Simulation summary

With DFT (r2SCAN), we obtain for LiCuGe in P-6m2 a root-mean-square Fermi velocity of 9.79 10⁵ m/s, a plasma frequency along a of 6.32 eV, a plasma frequency along b of 6.32 eV and a plasma frequency along c of 7.74 eV.
Calculations on alpha-ThSi2-type lanthanum disilicide with DFT (r2SCAN) yield a resistivity at 300 K of a square wire 8 nm wide in r2SCAN, with any correction for spin-orbit coupling of 36.7 μΩ cm, a Drude lifetime of the electrons at 300 K in r2SCAN, with any correction for spin-orbit coupling of 8.8 fs, a phonon-limited resistivity at 77 K by Ziman's formula in r2SCAN, with any correction for spin-orbit coupling of 2.88 μΩ cm, a plasma energy in r2SCAN, with any correction for spin-orbit coupling of 4.96 eV, a rise of the phonon-limited resistivity with temperature at 300 K in r2SCAN, with any correction for spin-orbit coupling of 0.384 % per K and a ratio of the highest to the lowest resistivity by direction in r2SCAN, with any correction for spin-orbit coupling of 1.08.